First-principles data

formula	space group	theory	CaMg<sub>3</sub>Bi<sub>2</sub>N<sub>6</sub>–CaZn<sub>3</sub>Bi<sub>2</sub>N<sub>6</sub> mixing energy (P1 endmembers as reference) [meV/atom]
triclinic Bi<sub>2</sub>ZnMg<sub>2</sub>CaN<sub>6</sub>	P1	r²SCANh+SOC	3.980